Si: silicon with 1 As and 1 C added, and 3 Si removed, structure 26f667
functional: PBEsol
energy from the start: -0.15 eV